Simulation summary

Within GW (G0W0@r2SCAN), HfTa2O3(PO4)2F2 (P21) (start: r²SCAN) is found to have a theoretical band gap of 5.14 eV. Within r2SCAN+rVV10, YTeBr (Pnma) is found to have a shear modulus of 19 GPa and a Young's modulus of 49 GPa. Within r2SCAN, a (103)-oriented surface of Zn2Sn3Sb2O13 (P-1) is found to have a surface energy of 1.39 J/m2. Within r2SCAN, Ca23SnW7PoO48 (P-1) is found to have an energy of formation of -2.94 eV/atom. La3GdNi4 intermetallic (P3m1) was studied in r2SCAN, where its density equals 6.63 g/cm³, its energy above competing phases equals 39 meV/atom, its cohesive energy equals 4.54 eV/atom and its states at Fermi level equals 1.01 per eV per atom. lanthanum chromium oxide (Pnma) (ion: O, by: vacancy, directions: 1) was studied in a search for hops corrected in HSE06 (with a learned potential, which alone relaxed some or all structures) (remark: here with no correction for the supercell's size), where its migration barrier for O by vacancies along the easiest path, by HSE06 equals 0.84 eV. Within HSE06, K3Y2(AsO4)3 (Ia-3d) is found to have a volume of 14.8 Å³/atom. Si5C5H2 (P3m1) was studied in the study of doping limits (r2SCAN+rVV10, against HSE06's band edges), where its n-type doping limit below the conduction-band bottom equals -0.61 eV and its p-type doping limit above the valence-band top equals 0.03 eV.